Computed values

Formula	Space group	Method	Result
ZnCd3Se3Te	P3m1, no. 156	M05	calculated smallest valence-to-conduction band gap at the same k-point 2.409 eV
Ga7P2As5	R3m	HISS	calculated smallest valence-to-conduction band gap at the same k-point 2.161 eV; hole effective mass (harmonic mean over directions) 0.183 m_0